crystal & case & theory & remark & work function φ [eV] \\
\hline
Ga$_{2}$STe$_{2}$ & 2D form & PBE+D3(BJ) & doubtful & 5.45 \\
Sn$_{2}$S$_{2}$SeTe & 2D form & RPBE & doubtful: the cells may differ in a second way, such as a distortion that only some of them made, so their differences needn't come from the stated change & 4.93 \\
titanium(III) oxide chloride (TiOCl) & 2D form, biaxially strained in plane by +1.2% & DFT (LDA) & - & 5.42 \\
Nb$_{2}$Se$_{2}$STe & 2D form & DFT-HSE06 & doubtful: this k-mesh is coarse for a metal & 5.44 \\
NbSSe & 2D form & DFT-PBE & doubtful & 5.71 \\
WMoSe$_{2}$Te$_{2}$ & 2D form & DFT-PBEsol & doubtful & 4.36 \\
gallium(III) antimonide (GaSb) & 2D form & PBE+D3(BJ) & doubtful & 4.99 \\
MoSnSe$_{4}$ & 2D form & rSCAN & - & 5.56 \\
TaSe2 & sheet, -1.5% uniaxial strain along a shortest lattice vector & DFT (LDA) & - & 5.63 \\
HfSnS$_{2}$Se$_{2}$ & 2D form, in-plane uniaxial ε = +3%, ⊥ shortest lattice translation & DFT-PBEsol & - & 5.82 \\
TiSTe & 2D form & HSEsol & doubtful: this k-mesh is coarse for a metal & 4.87 \\
WReS4 & sheet, +1% biaxial strain in its plane & DFT-PBE & - & 4.29 \\